First-principles data

C$_{34}$H$_{20}$F$_{4}$O$_{2}$ in P$\bar{1}$ was studied in PBEsol+D3(BJ), where its calculated band gap equals 1.05 eV.